We ran rVV10 on Sn2GeSSe5 (P3m1) (+3.6% shear strain between [11-20] and [1-100]) (remark: without LO-TO splitting) and found that its highest zone-center phonon is 283 cm⁻¹.
We ran r²SCAN on Sc4PSe3 (Pm-3m) (-1% biaxial strain in the (111) plane) (remark: doubtful) and found that its density of states within about 0.2 eV of the Fermi level is 0.470 states/eV per atom.
When Ti₃Rh (#63) is calculated with GGA-PBEsol, the bulk modulus is 157 GPa.
When K₂HOCl (#11) (uniaxially strained by +2% along [001]) is calculated with r²SCAN+D4 (remark: without LO-TO splitting), the highest zone-center phonon is 3770 cm⁻¹.
When SrCuSeF (#129) (uniaxially strained by +1% along [110]) is calculated with r²SCAN, the energy relative to the unstrained cell is 0.351 meV/atom and the uniaxial stress, positive in tension is 0.618 GPa.
We ran DFT-LDA on NaC2S2 (C2/m) and found that its formation energy is -0.09 eV per atom.
We ran r²SCANh on Na2YAsO4 (P2/m) and found that its calculated band gap is 2.28 eV.
We ran r²SCAN on Be2SeTe (I-42d) and found that its calculated band gap is 2.62 eV.
When BaLaNi₂Bi₂ (#164) is calculated with HISS, the density of states within about 0.2 eV of the Fermi level is 0.273 states/eV per atom.
We ran GGA-PBEsol on Ni₃PtAl₈ (#221) and found that its bulk modulus is 125 GPa.
When MnCuGa (#194) (biaxially strained by +0.8% in the (112̄0) plane) is calculated with r²SCAN, the density of states within about 0.2 eV of the Fermi level is 0.486 states/eV per atom, the spin polarisation near the Fermi level is -54.63 %, the largest spin moment on one atom is 3.833 μB, the energy relative to the unstrained cell is 1.215 meV/atom and the mean in-plane stress, positive in tension is 1.682 GPa.
We ran rMS-RPBEl on BaAu₂P₄ (#139) and found that its formation energy is -0.37 eV per atom.